compound, case, theory, remark, result
Cd (0001) in contact with Li₂O (110) (antifluorite structure), -, r2SCAN+rVV10 with HSE06 band edges, -, Ec − EF at the interface 3.09 eV
CuS₂/GaN (0001̄) interface, -, r2SCAN with HSE06 band edges, this method failed its lab check, Ec − EF at the interface 1.04 eV; EF − Ev at the interface 2.11 eV
Ti in place of Ni at the interface of NiSi(010) on Si(001), 1.69×10¹⁴ per cm², HSE06, another sort of site lies lower; an idealized interface; the same calculation in r2SCAN failed its lab check, n-type SBH 0.72 eV; hole barrier height 0.43 eV
R-3m PdCoO2(01-12) on F-43m InAs(110), -, r2SCAN+rVV10 with HSE06 band edges, this method failed a lab check: a barrier's change between two metals on one substrate, Ec − EF at the interface 0.04 eV; EF − Ev at the interface 0.25 eV
Fm-3m NbN(100) on Fd-3m C(100), -, r2SCAN+rVV10 with HSE06 band edges, this method failed a lab check: a barrier's change between two metals on one substrate, Ec − EF at the interface 4.48 eV; EF − Ev at the interface 0.82 eV
MoAl₅/4H-SiC (0001̄) interface, -, r2SCAN with HSE06 band edges, this method failed its lab check, Ec − EF at the interface 2.15 eV; EF − Ev at the interface 0.99 eV
PdCoO₂/AlN (101̄0) interface, -, r2SCAN with HSE06 band edges, this method failed its lab check, Ec − EF at the interface 3.77 eV; EF − Ev at the interface 1.84 eV
YIr₂/Ge (110) interface, -, r2SCAN with HSE06 band edges, this method failed its lab check, Ec − EF at the interface 0.42 eV; EF − Ev at the interface 0.23 eV
Sc/AlGaAs₂ (110) interface, -, r2SCAN with HSE06 band edges, this method failed a lab check: a barrier's change between two contacts on one III–V crystal; this method failed a lab check: a barrier's change between two nitrides or other such compounds on Si or Ge, Ec − EF at the interface 0.60 eV; EF − Ev at the interface 1.14 eV
CuZn (110) in contact with Sn-terminated SrSnO₃ (010) (orthorhombic perovskite structure), -, r2SCAN+rVV10 with HSE06 band edges, -, Ec − EF at the interface 0.84 eV
"NiSi₂/Si (100) interface, with interfacial Ti", -, r2SCAN with HSE06 band edges, this method failed its lab check, Ec − EF at the interface 0.33 eV; EF − Ev at the interface 0.79 eV
monolayer InSe on Y(10-10), -, r2SCAN+rVV10 with HSE06 band edges, "the sheet didn't stay whole; this method failed a lab check: a barrier's change between two contacts, against spectra", Ec − EF at the interface 1.19 eV; EF − Ev at the interface 1.222 eV
cubic TaIr₃ (110)/C-type Pr₂O₃ (110) Schottky contact, -, r2SCAN+rVV10 with HSE06 band edges, this method failed a lab check: a barrier's change between two metals on one substrate; 4f levels left out, Ec − EF at the interface 1.40 eV; EF − Ev at the interface 3.65 eV
B₂₇-TiB (001)/trigonal Te (101̄0) Schottky contact, -, r2SCAN+rVV10 with HSE06 band edges, this method failed a lab check: a barrier's change between two metals on one substrate, Ec − EF at the interface 0.28 eV; EF − Ev at the interface 0.13 eV
V₅Si₃/InP (110) interface, -, r2SCAN with HSE06 band edges, this method failed its lab check, Ec − EF at the interface 0.29 eV; EF − Ev at the interface 1.05 eV
YB₂/Si (110) interface, -, r2SCAN with HSE06 band edges, this method failed its lab check, Ec − EF at the interface 0.45 eV; EF − Ev at the interface 0.67 eV
"GdSi on Si(001), with segregated H", -, r2SCAN with HSE06 band edges, this method failed its lab check; 4f levels left out, Ec − EF at the interface 0.29 eV; EF − Ev at the interface 0.83 eV
Y₂In/InGaP₂ (001) interface, -, r2SCAN with HSE06 band edges, this method failed its lab check, Ec − EF at the interface 0.20 eV; EF − Ev at the interface 1.53 eV
Aem2 Ta3S2(010) on P63mc AlN(11-20), -, r2SCAN+rVV10 with HSE06 band edges, this method failed a lab check: a barrier's change between two metals on one substrate, Ec − EF at the interface 3.92 eV; EF − Ev at the interface 1.73 eV
Ru on InAs(110), -, r2SCAN with HSE06 band edges, this method failed a lab check: a barrier's change between two contacts on one III–V crystal; this method failed a lab check: a barrier's change between two nitrides or other such compounds on Si or Ge, Ec − EF at the interface -0.63 eV; EF − Ev at the interface 0.88 eV
ErSi on GaP(001), -, r2SCAN with HSE06 band edges, this method failed a lab check: a barrier's change between two contacts on one III–V crystal; this method failed a lab check: a barrier's change between two nitrides or other such compounds on Si or Ge; 4f levels left out, Ec − EF at the interface 0.98 eV; EF − Ev at the interface 1.25 eV
LaS/AlN (0001) interface, -, r2SCAN with HSE06 band edges, this method failed its lab check, Ec − EF at the interface 0.55 eV; EF − Ev at the interface 5.06 eV
Al/O-terminated diamond (100) interface, -, r2SCAN with HSE06 band edges, this method failed its lab check, Ec − EF at the interface 2.69 eV; EF − Ev at the interface 2.61 eV
R-3m Y2C(10-14) on P21 HfZrO4(001) [ferroelectric hafnia (100)], -, r2SCAN+rVV10 with HSE06 band edges, this method failed a lab check: a barrier's change between two metals on one substrate, Ec − EF at the interface 1.08 eV; EF − Ev at the interface 4.64 eV
hexagonal WC (101̄0)/cubic CoAl₂O₄ (100) Schottky contact, -, r2SCAN+rVV10 with HSE06 band edges, this method failed a lab check: a barrier's change between two metals on one substrate, Ec − EF at the interface 2.58 eV; EF − Ev at the interface 2.51 eV
MgIn on Si(001), -, r2SCAN with HSE06 band edges, this method failed its lab check, Ec − EF at the interface 0.36 eV; EF − Ev at the interface 0.76 eV
cubic HfN (100)/layered antiperovskite Na₄OI₂ (001) Schottky contact, -, r2SCAN+rVV10 with HSE06 band edges, this method failed a lab check: a barrier's change between two metals on one substrate, Ec − EF at the interface 0.12 eV; EF − Ev at the interface 3.61 eV
HfB2 on BAs(001), -, r2SCAN with HSE06 band edges, this method failed a lab check: a barrier's change between two contacts on one III–V crystal; this method failed a lab check: a barrier's change between two nitrides or other such compounds on Si or Ge, Ec − EF at the interface 1.22 eV; EF − Ev at the interface 0.54 eV
Fe₃Pt/c-BN (110) interface, -, r2SCAN with HSE06 band edges, this method failed its lab check, Ec − EF at the interface 2.97 eV; EF − Ev at the interface 2.81 eV
P63/mmc Ta2GaC(0001) on C2/m As2Te3(100), -, r2SCAN+rVV10 with HSE06 band edges, this method failed a lab check: a barrier's change between two metals on one substrate, Ec − EF at the interface 0.34 eV; EF − Ev at the interface 0.32 eV
orthorhombic ZrGe₂ (010)/sodalite-type Ca₄Al₆O₁₃ (100) Schottky contact, -, r2SCAN+rVV10 with HSE06 band edges, this method failed a lab check: a barrier's change between two metals on one substrate, Ec − EF at the interface 0.82 eV; EF − Ev at the interface 4.78 eV
P6/mmm ThNi2(0001) on P63/m Ca5P3O12F(11-20), -, r2SCAN+rVV10 with HSE06 band edges, this method failed a lab check: a barrier's change between two metals on one substrate, Ec − EF at the interface 3.71 eV; EF − Ev at the interface 3.83 eV